r2SCAN run on MgZn2SeTe2 (Cm, #8) finished: conduction-band effective mass = 0.17 m_0
PBEsol run on K3LaI6 (Fm-3m, #225), same cell size and shape as K3LaBr6 finished: conduction-band effective mass = 0.56 m_0
revPBE run on BaSrHfSnO6 (F-43m, #216) finished: conduction-band effective mass = 0.36 m_0
PBEsol run on K2AuYCl6 (Fm-3m, #225) finished: conduction-band effective mass = 0.37 m_0
PBE+D3(BJ) run on Mg4AsI5 (I4/mmm, #139) finished: conduction-band effective mass = 0.34 m_0
PBE run on TlSbI4 (Cmmm, #65) finished: conduction-band effective mass = 0.27 m_0
PBEsol run on MoSeTe (P-6m2, #187) (remark: doubtful: the gap is so narrow that the bands may be inverted) finished: conduction-band effective mass = 0.64 m_0
TASK run on cubic PbZrO3 (Pm-3m) finished: conduction-band effective mass = 0.33 m_0
PBEsol run on ScGaZnO4 (Imma, #74) finished: conduction-band effective mass = 0.28 m_0
PW91 run on Mg3Cd4HgS8 (Pm, #6) finished: conduction-band effective mass = 0.17 m_0
PBE run on ZrMoO5 (Pm, #6), -1% (010) biaxial strain (remark: doubtful: the k-points may have missed a band edge, or a crossing of bands) finished: conduction-band effective mass = 0.88 m_0
PBEsol run on CaMg2PBi (P3m1, #156) (remark: doubtful) finished: conduction-band effective mass = 0.36 m_0
LDA run on Zn6SSe3Te2 (P3m1, #156) finished: conduction-band effective mass = 0.09 m_0
r2SCAN run on BaAl2TiO6 (P4/mmm, #123) finished: conduction-band effective mass = 1.04 m_0
PBE run on Hf3ZrO8 (P-4m2), +0.8% biaxial strain in the (110) plane finished: conduction-band effective mass = 1.01 m_0
PBEsol+D3 run on K2CaC2O6 (R-3m, #166) finished: conduction-band effective mass = 1.28 m_0
WC run on PbBi2HfO6 (R32, #155), at 6 GPa finished: conduction-band effective mass = 2.67 m_0
r2SCAN run on Cu2InAlO4 (Imm2, #44) finished: conduction-band effective mass = 0.54 m_0
PBEsol run on Li2TaNbO6 (C2, #5) finished: conduction-band effective mass = 1.67 m_0
PBEsol run on SrHfS3 (P3m1) finished: conduction-band effective mass = 0.78 m_0
mBJ run on Cd2ZnTe3 (Cm), +0.5% uniaxial strain along [001] finished: conduction-band effective mass = 0.15 m_0
r2SCAN run on Sc2YInO6 (R3, #146) finished: conduction-band effective mass = 0.53 m_0
r²SCAN+D3(BJ) run on LaBiAl2O6 (P4_2/mcm, #132), -2% (001) biaxial strain finished: conduction-band effective mass = 0.44 m_0
PBE+rVV10L run on HfSiO4 (F-43m, #216) finished: conduction-band effective mass = 0.64 m_0
r2SCAN run on BiAlO3 (R3m), +1.5% biaxial strain in the (0001) plane finished: conduction-band effective mass = 0.33 m_0
LDA run on Ba2ZrTiO6 (P4/mmm), +3% biaxial strain in the (100) plane finished: conduction-band effective mass = 0.60 m_0
PBE run on Sc5InN6 (P2/m, #10), -1% [010] uniaxial strain finished: conduction-band effective mass = 0.28 m_0
r2SCAN run on HfZr2TiO8 (P-4m2, #115) finished: conduction-band effective mass = 1.41 m_0
LDA run on AsFeO3 (R3m, #160) finished: conduction-band effective mass = 4.35 m_0
PBEsol run on MgCdZn2O4 (Pm, #6) finished: conduction-band effective mass = 0.27 m_0
PBE run on NaLiB2O4 (I-4, #82) finished: conduction-band effective mass = 0.65 m_0
r2SCAN run on Cs2RbYF6 (Fm-3m, #225) finished: conduction-band effective mass = 0.48 m_0